According to r2SCAN, hexagonal EuZnSi (space group P63/mmc, hexagonal) has a density of 6.18 g/cm3, an energy above the lowest-energy combination of other phases of -64 meV per atom, an E_coh per atom of 3.35 eV atom⁻¹ and a total DOS at the Fermi energy of 0.65 per eV per atom.
Experimentally, HgSe (F-43m) has a density of 8.25 g/cm³ (300 K) and a cohesive energy of 1.82 eV per atom (298 K). According to r2SCAN, rhombohedral mercury selenide (space group R-3, rhombohedral) has a density of 6.67 g/cm3, an energy above the lowest-energy combination of other phases of 58 meV per atom and an E_coh per atom of 1.70 eV atom⁻¹.
According to r2SCAN, Sr2CrRuO6 (space group R-3) has a density of 5.91 g/cm3 and an E_coh per atom of 5.41 eV atom⁻¹.
According to r2SCAN+rVV10, monoclinic Zr2IBr3 (space group P21/m, monoclinic) has a density of 5.50 g/cm3, an energy above the lowest-energy combination of other phases of 17 meV per atom and an E_coh per atom of 4.36 eV atom⁻¹.
At the r2SCAN level, tetragonal Cs2CrSnCl6 (space group I4/mmm, tetragonal) shows a density of 3.61 g/cm3, an E_coh per atom of 3.31 eV atom⁻¹ and a total DOS at the Fermi energy of 0.094 per eV per atom.
At the r2SCAN level, cubic LiPrPb6 (space group Fm-3m, cubic) shows a density of 9.92 g/cm3, an energy above the lowest-energy combination of other phases of 14 meV per atom and a total DOS at the Fermi energy of 0.43 per eV per atom.
According to PBE, hexagonal SrTl2 (space group P63/mmc, hexagonal) has a density of 8.32 g/cm3, an energy above the lowest-energy combination of other phases of -15 meV per atom, an E_coh per atom of 2.22 eV atom⁻¹ and a total DOS at the Fermi energy of 0.30 per eV per atom.
At the r2SCAN level, tetragonal Fe5Al3 (space group I4/mmm, tetragonal) shows a density of 5.96 g/cm3, an energy above the lowest-energy combination of other phases of 81 meV per atom, an E_coh per atom of 4.41 eV atom⁻¹ and a total DOS at the Fermi energy of 0.72 per eV per atom.
According to r2SCAN, tetragonal Na2V2As2O (space group I4/mmm, tetragonal) has a density of 4.33 g/cm3, an energy above the lowest-energy combination of other phases of -23 meV per atom, an E_coh per atom of 4.01 eV atom⁻¹ and a total DOS at the Fermi energy of 0.36 per eV per atom.
In the lab, LuCl3 (monoclinic, C2/m) shows a density of 3.98 g/cm³ (298 K, X-ray density). According to r2SCAN, hexagonal lutetium chloride (space group P63/mmc, hexagonal) has a density of 3.29 g/cm3, an energy above the lowest-energy combination of other phases of 76 meV per atom and an E_coh per atom of 4.55 eV atom⁻¹.
At the PBE level, cubic Hf2ReRu3Si2 (space group Pn-3m, cubic) shows a density of 12.49 g/cm3, an E_coh per atom of 6.82 eV atom⁻¹ and a total DOS at the Fermi energy of 0.56 per eV per atom.
According to r2SCAN, orthorhombic Li3CaF5 (space group Cmcm, orthorhombic) has a density of 2.97 g/cm3, an energy above the lowest-energy combination of other phases of 62 meV per atom and an E_coh per atom of 4.71 eV atom⁻¹.
At the r2SCAN+rVV10 level, Tl3SbTe3 (space group R3m) shows a density of 7.48 g/cm3, an energy above the lowest-energy combination of other phases of 47 meV per atom and an E_coh per atom of 2.73 eV atom⁻¹.
According to r2SCAN, orthorhombic WCoSi (space group Ama2, orthorhombic) has a density of 12.50 g/cm3, an energy above the lowest-energy combination of other phases of 43 meV per atom, an E_coh per atom of 6.13 eV atom⁻¹ and a total DOS at the Fermi energy of 0.51 per eV per atom.
At the r2SCAN+rVV10 level, tetragonal Nb4SiSb2 (space group I4/mcm, tetragonal) shows a density of 8.03 g/cm3, an E_coh per atom of 5.90 eV atom⁻¹ and a total DOS at the Fermi energy of 0.593 per eV per atom.
At the PBE level, hexagonal Ti3PtB4 (space group P-6m2, hexagonal) (treated as non-magnetic) shows a density of 7.54 g/cm3, an E_coh per atom of 6.74 eV atom⁻¹ and a total DOS at the Fermi energy of 0.58 per eV per atom.
At the r2SCAN level, Ca3WO6 (space group P21/c) shows a density of 5.18 g/cm3, an energy above the lowest-energy combination of other phases of 8 meV per atom and an E_coh per atom of 6.19 eV atom⁻¹.
In the lab, PbClF (P4/nmm) shows a density of 7.12 g/cm³ (matlockite, specific gravity). According to r2SCAN+rVV10, matlockite lead chlorofluoride has a density of 7.24 g/cm3, an energy above the lowest-energy combination of other phases of -47 meV per atom and an E_coh per atom of 3.86 eV atom⁻¹.
As measured, Si2Te3 (hexagonal, P-31c) has a density of 4.53 g/cm³ (X-ray). According to r2SCAN+rVV10, monoclinic silicon telluride (space group C2/m, monoclinic) has a density of 4.24 g/cm3 and an E_coh per atom of 3.49 eV atom⁻¹.
According to r2SCAN, monoclinic LiCr2O4 (space group C2/m, monoclinic) has a density of 4.20 g/cm3, an E_coh per atom of 5.14 eV atom⁻¹ and a total DOS at the Fermi energy of 0.097 per eV per atom.
At the r2SCAN+D3 level, tetragonal LiCl·6H2O (space group I-4, tetragonal) shows a density of 1.72 g/cm3 and an energy above the lowest-energy combination of other phases of 35 meV per atom.
At the r2SCAN+rVV10 level, tetragonal RbTlAu2I4 (space group I422, tetragonal) shows a density of 6.51 g/cm3, an energy above the lowest-energy combination of other phases of 54 meV per atom and an E_coh per atom of 2.68 eV atom⁻¹.
At the r2SCAN level, cubic Lu2MgS4 (space group Fd-3m, cubic) shows a density of 5.07 g/cm3 and an energy above the lowest-energy combination of other phases of -13 meV per atom.
According to r2SCAN, tetragonal ScAu2GaSi (space group I4mm, tetragonal) has a density of 9.87 g/cm3, an energy above the lowest-energy combination of other phases of 141 meV per atom, an E_coh per atom of 4.11 eV atom⁻¹ and a total DOS at the Fermi energy of 0.32 per eV per atom.